Simulation summary

formula & theory & remark & formation energy (against Al(s), CH4(g), HCl(g) and H2(g)) [eV] \\
\hline
Al(C₂H₅)₃Cl adsorbate on the aluminum-terminated (001) face of θ-CuAl₂ & rev-vdW-DF2 & this method missed its lab check & 1.63 \\